formula	space group	method	result
monoclinic BeIn2Br4	P21/m	r2SCAN+rVV10	5s orbital population per In atom (occupied states) 1.9; DOS-weighted average of E − E_VBM over occupied In 5s states -2.33 eV; 5p orbital population per In atom (occupied states) 0.8; 4p orbital population per Br atom (occupied states) 5.3; DOS-weighted average of E − E_VBM over occupied Br 4p states -2.63 eV
SmPt2Ge2	P4/nmm	r²SCAN	4p orbital population per Ge atom (occupied states) 2.9; germanium 4p band centre (filled states only, Fermi level at zero) -4.09 eV